Simulation summary

| Compound | Symmetry | Functional | Remark | net magnetic moment μ [μB per atom] |
|---|---|---|---|---|
| SrW2O6 | #12 | r²SCAN+U | the magnetic order is undecided | 0.2 |